Simulation summary

monoclinic HfO2 in P21/c, In on Hf's site next to Lu on Hf's site, charge -1, spin 1/2, about C1 symmetry, nucleus: O with 2 Hf at 2.01 to 2.03 Å and 1 Lu at 2.25 Å, 2.79 Å from the atom with the most spin | DD-PBE0 on HSE06 geometries (remark: this charge is never the stable one) | a_iso(¹⁷O) -2.82 MHz | A_dip(¹⁷O) (A∥ = A_iso + 2A_dip) -4.55 MHz | C_Q(¹⁷O) 1.05 MHz | N↑ − N↓ in the atom's Voronoi cell 0.024 electrons